hybrid DFT (HSE06) predicts that Si substituting for N in Al4AsN3 [P-43m] (1 in 12) has a calculated widest gap near the Fermi level of 0.287 eV and a calculated gap between filled and empty levels of 0.000 eV.